Q: What does r²SCAN give for rhombohedral K$_{2}$VTe$_{3}$O$_{12}$ (R-3m)?
A: The per-atom electron population of the occupied K(3p) states is 6.0, the occupied K 3p band centre relative to the VBM is -13.19 eV, the per-atom electron population of the occupied V(3d) states is 2.9, the occupied V 3d band centre relative to the VBM is -3.79 eV, the per-atom electron population of the occupied Te(5s) states is 0.7 and the occupied Te 5s band centre relative to the VBM is -11.43 eV.